[strained cells' stresses (r²SCAN)] hexagonal InGaO3 (P63/mmc), temperature: 300, bands: hse06, carriers: electrons, doping: 19: longitudinal modulus, as AMSET was given it = 309 GPa
[strained cells' stresses (r²SCAN+rVV10)] rhombohedral As4S3 (R3m), temperature: 600, bands: hse06, carriers: holes, doping: 21: longitudinal modulus, as AMSET was given it = 24 GPa